DFT results

Q: What does PBEsol+D4 give for RbKMgH4 (space group I4mm) (at 10 GPa) (remark: without LO-TO splitting)?
A: The ω_max(Γ) is 1579 cm^-1.

Task: estimate the HSE06 result for Ni3SnN (space group Pm-3m, no. 221) (+3% biaxial strain in the (111) plane, other dimensions held) (remark: without LO-TO splitting).
Answer: ω_max(Γ) 476 cm^-1

Q: What does r2SCAN give for Ga3As2Sb (space group Cm, no. 8) (remark: without LO-TO splitting)?
A: The ω_max(Γ) is 260 cm^-1.

Task: estimate the PET-OMAD-S (machine-learned potential) result for Al2Ga2P2AsSb (space group Pmm2) (remark: without LO-TO splitting).
Answer: ω_max(Γ) 406 cm^-1

Task: estimate the PET-OMat-S (machine-learned potential) result for Ba2CaPbSe4 (space group P2/m, no. 10) (remark: without LO-TO splitting).
Answer: ω_max(Γ) 172 cm^-1

Task: estimate the Stillinger-Weber (force field) result for Cd3SSe2 (space group I-4m2) (remark: without LO-TO splitting).
Answer: ω_max(Γ) 367 cm^-1

Task: estimate the PBEsol result for BeZnGe2As4 (space group I-4, no. 82) (+1% uniaxial strain along [110]) (remark: without LO-TO splitting).
Answer: ω_max(Γ) 511 cm^-1

Task: estimate the HSE06 result for YRhPtAu (space group Pmmm, no. 47) (remark: without LO-TO splitting).
Answer: ω_max(Γ) 192 cm^-1

Q: What does HSE06 give for ordered Hf0.75Ti0.25Ir (space group Imm2, no. 44) (remark: without LO-TO splitting)?
A: The ω_max(Γ) is 254 cm^-1.

Q: What does AM05 give for CuAl2-type Ta2Ni (space group I4/mcm, no. 140) (+3% biaxial strain in the (001) plane) (remark: without LO-TO splitting)?
A: The ω_max(Γ) is 390 cm^-1.

Q: What does SevenNet-0 (machine-learned potential) give for NbNi4Ga (space group C2/m, no. 12) (-1% biaxial strain in the (010) plane) (remark: without LO-TO splitting)?
A: The ω_max(Γ) is 251 cm^-1.

Q: What does PBEsol give for GaAl4N2P3 (space group I-4m2, no. 119) (-0.8% biaxial strain in the (001) plane) (remark: without LO-TO splitting)?
A: The ω_max(Γ) is 586 cm^-1.

Q: What does SevenNet-0 (machine-learned potential) give for Ga5P4Sb (space group R3m) (remark: without LO-TO splitting)?
A: The ω_max(Γ) is 340 cm^-1.

Task: estimate the LDA result for L12 TaIr3 (space group Pm-3m) (at 2 GPa) (remark: without LO-TO splitting).
Answer: ω_max(Γ) 184 cm^-1

Task: estimate the r2SCAN result for FeRh3Al2 (space group P4/mmm) (-1.5% uniaxial strain along [100]) (remark: without LO-TO splitting).
Answer: ω_max(Γ) 387 cm^-1

Task: estimate the r2SCAN result for CaRu2Ge2 (space group I4/mmm) (remark: without LO-TO splitting).
Answer: ω_max(Γ) 284 cm^-1

Q: What does r2SCAN give for MgHg2Te3 (space group Cmc2_1, no. 36) (remark: without LO-TO splitting)?
A: The ω_max(Γ) is 248 cm^-1.

Task: estimate the PET-MAD-S 1.6 (machine-learned potential) result for Zr2PdBi3 (space group P-4m2, no. 115) (remark: without LO-TO splitting).
Answer: ω_max(Γ) 169 cm^-1

Q: What does PBEsol give for L12 MnNi3 (space group Pm-3m, no. 221) (+2% uniaxial strain along [110], other dimensions held) (remark: without LO-TO splitting)?
A: The ω_max(Γ) is 291 cm^-1.

Task: estimate the PBEsol result for LaTiAu2Ga (space group I-4m2, no. 119) (remark: without LO-TO splitting).
Answer: ω_max(Γ) 212 cm^-1

Q: What does SevenNet-l3i5 (machine-learned potential) give for HfTaF6 (space group Fm-3m, no. 225) (remark: without LO-TO splitting)?
A: The ω_max(Γ) is 512 cm^-1.

Q: What does PET-OMat-S (machine-learned potential) give for HgHfN2 (space group R-3m, no. 166) (remark: without LO-TO splitting)?
A: The ω_max(Γ) is 705 cm^-1.

Task: estimate the HISS result for Li3Tl (space group Fm-3m, no. 225) (-0.5% biaxial strain in the (111) plane) (remark: without LO-TO splitting).
Answer: ω_max(Γ) 350 cm^-1

Q: What does r2SCAN+D3(BJ) give for ordered In0.75Ga0.25Te0.25S0.75 (space group Pm, no. 6) (+1.5% biaxial strain in the (001) plane) (remark: without LO-TO splitting)?
A: The ω_max(Γ) is 339 cm^-1.